With r2SCAN+rVV10, we obtain for rhombohedral GaYPo2 (R-3m) a nearest neighbours (Y–Po) of 3.17 Å and a nearest neighbours (Ga–Po) of 3.23 Å.
Calculations on monoclinic PdLa2S3 (C2/c) with r2SCAN+rVV10 yield a nearest neighbours (Pd–S) of 2.33 Å and a nearest neighbours (La–S) of 2.87 Å.
With r2SCAN+rVV10, we obtain for monoclinic Gd5C2Cl9 (P21/c) a nearest neighbours (C–C) of 1.43 Å, a nearest neighbours (Gd–C) of 2.22 Å and a nearest neighbours (Gd–Cl) of 2.62 Å.
Calculations on orthorhombic RuTl2KCl6 (Pmmn) with r2SCAN+rVV10 yield a nearest neighbours (Ru–Cl) of 2.35 Å, a nearest neighbours (K–Cl) of 2.97 Å and a nearest neighbours (Tl–Cl) of 3.17 Å.
With r2SCAN+U, we obtain for triclinic MnTlF6 (P-1) a nearest neighbours (Mn–F) of 1.86 Å and a nearest neighbours (Tl–F) of 2.07 Å.
Calculations on Sn3Ge2Te6 (R-3m) with r2SCAN+rVV10 yield a nearest neighbours (Ge–Te) of 2.82 Å and a nearest neighbours (Sn–Te) of 2.98 Å.
With r2SCAN, we obtain for cubic AlTl2KF6 (Fm-3m) a nearest neighbours (Al–F) of 1.81 Å, a nearest neighbours (K–F) of 2.51 Å and a nearest neighbours (Tl–F) of 3.08 Å.
Calculations on orthorhombic Co2Sc6Sb (Immm) with r2SCAN yield a nearest neighbours (Co–Co) of 2.18 Å, a nearest neighbours (Sc–Co) of 2.45 Å and a nearest neighbours (Sc–Sb) of 2.90 Å.
Calculations on monoclinic In3Ti4Hf2 (C2/m) with r2SCAN yield a nearest neighbours (Ti–Ti) of 2.89 Å, a nearest neighbours (Ti–In) of 2.93 Å and a nearest neighbours (Hf–In) of 2.97 Å.
Calculations on monoclinic NpTl4Te4 (C2/m) with r2SCAN+rVV10 yield a nearest neighbours (Np–Te) of 3.02 Å and a nearest neighbours (Tl–Te) of 3.17 Å.
With r2SCAN, we obtain for monoclinic RbLiCu2(SO4)2(OH)·H2O (Cm) a nearest neighbours (H–O) of 0.96 Å, a nearest neighbours (S–O) of 1.47 Å, a nearest neighbours (Li–O) of 1.87 Å, a nearest neighbours (Cu–O) of 1.93 Å and a nearest neighbours (Rb–O) of 2.80 Å.
With r2SCAN, we obtain for hexagonal Ba2Be2O7B2 (P-6c2) a nearest neighbours (B–O) of 1.38 Å, a nearest neighbours (Be–O) of 1.59 Å and a nearest neighbours (Ba–O) of 2.70 Å.
With r2SCAN+rVV10, we obtain for Bi4Sb3Te (Pm) a nearest neighbours (Bi–Sb) of 3.00 Å and a nearest neighbours (Bi–Te) of 3.13 Å.
Calculations on monoclinic RuCsP2O7 (C2) with r2SCAN yield a nearest neighbours (P–O) of 1.51 Å, a nearest neighbours (Ru–O) of 2.02 Å and a nearest neighbours (Cs–O) of 3.11 Å.
With r2SCAN+rVV10, we obtain for orthorhombic ZnLuFrTe3 (Cmcm) a nearest neighbours (Zn–Te) of 2.63 Å, a nearest neighbours (Lu–Te) of 3.03 Å and a nearest neighbours (Fr–Te) of 3.88 Å.
With r2SCAN, we obtain for hexagonal Al3Cu2NiSc3 (P-62m) a nearest neighbours (Ni–Al) of 2.45 Å, a nearest neighbours (Cu–Al) of 2.67 Å and a nearest neighbours (Sc–Cu) of 2.73 Å.
Calculations on monoclinic Sn5SrBr12 (C2/m) with r2SCAN+rVV10 yield a nearest neighbours (Sn–Br) of 2.99 Å and a nearest neighbours (Sr–Br) of 3.04 Å.
With r2SCAN, we obtain for Ca2PtZn2 (C2/m) a nearest neighbours (Zn–Zn) of 2.52 Å, a nearest neighbours (Pt–Zn) of 2.54 Å, a nearest neighbours (Ca–Zn) of 3.03 Å and a nearest neighbours (Ca–Pt) of 3.07 Å.
Calculations on C16H14N2O (P21/m) with r2SCAN+rVV10 yield a nearest neighbours (C–H) of 1.08 Å, a nearest neighbours (C–O) of 1.22 Å, a nearest neighbours (C–N) of 1.28 Å and a nearest neighbours (C–C) of 1.38 Å.
With r2SCAN, we obtain for monoclinic In3Au2La (C2/m) a nearest neighbours (Au–Au) of 2.75 Å, a nearest neighbours (In–In) of 2.75 Å, a nearest neighbours (Au–In) of 2.78 Å and a nearest neighbours (La–Au) of 3.26 Å.
With r2SCAN, we obtain for Ta4GeB2As (P-6m2) a nearest neighbours (Ta–B) of 2.26 Å, a nearest neighbours (Ta–As) of 2.64 Å and a nearest neighbours (Ta–Ge) of 2.71 Å.
Calculations on monoclinic Sn3Rh2Y2 (C2/m) with r2SCAN yield a nearest neighbours (Rh–Sn) of 2.68 Å and a nearest neighbours (Y–Rh) of 3.04 Å.
Calculations on hexagonal In2La6Ge (P-62m) with r2SCAN yield a nearest neighbours (La–Ge) of 3.18 Å and a nearest neighbours (La–In) of 3.30 Å.
With r2SCAN+rVV10, we obtain for monoclinic CoLa4Cl5 (C2/m) a nearest neighbours (La–Co) of 2.34 Å and a nearest neighbours (La–Cl) of 2.91 Å.
Calculations on monoclinic Ac2YTl3Se6 (C2/m) with r2SCAN+rVV10 yield a nearest neighbours (Y–Se) of 2.89 Å, a nearest neighbours (Ac–Se) of 3.09 Å and a nearest neighbours (Tl–Se) of 3.28 Å.
With r2SCAN+rVV10, we obtain for monoclinic TlGeBr2Cl (Cm) a nearest neighbours (Ge–Cl) of 2.34 Å, a nearest neighbours (Ge–Br) of 2.57 Å and a nearest neighbours (Tl–Cl) of 3.22 Å.
With r2SCAN+rVV10, we obtain for triclinic C5H6O4 (P-1) a nearest neighbours (H–O) of 1.01 Å, a nearest neighbours (C–H) of 1.08 Å, a nearest neighbours (C–O) of 1.23 Å and a nearest neighbours (C–C) of 1.34 Å.
With r2SCAN+rVV10, we obtain for monoclinic NpLaLi2Te4 (P2/m) a nearest neighbours (Li–Te) of 3.06 Å, a nearest neighbours (Np–Te) of 3.16 Å and a nearest neighbours (La–Te) of 3.20 Å.
With r2SCAN, we obtain for tetragonal Zn4Fe3 (I4/mmm) a nearest neighbours (Fe–Fe) of 2.57 Å and a nearest neighbours (Zn–Zn) of 2.57 Å.
With r2SCAN, we obtain for monoclinic NpBa2TlO6 (C2/m) a nearest neighbours (Np–O) of 2.01 Å, a nearest neighbours (Ba–O) of 2.66 Å and a nearest neighbours (Tl–O) of 2.66 Å.
Calculations on orthorhombic In9Cu4Mg11 (Cmmm) with r2SCAN yield a nearest neighbours (Mg–Cu) of 2.70 Å, a nearest neighbours (Cu–In) of 2.80 Å and a nearest neighbours (Mg–In) of 2.96 Å.
Calculations on Y2Cr4Si3C3 (C2/c) with r2SCAN yield a nearest neighbours (Cr–C) of 1.98 Å, a nearest neighbours (Y–C) of 2.37 Å and a nearest neighbours (Si–Si) of 2.63 Å.